When SrZnZr7O16 (P1) is calculated with r²SCAN0 (remark: without LO-TO splitting), the highest optical phonon frequency at Γ is 830 cm^-1. We ran HSE06 hybrid DFT on β-TiAl2O5 (Cmcm, no. 63) (remark: without LO-TO splitting) and found that its highest optical phonon frequency at Γ is 907 cm^-1.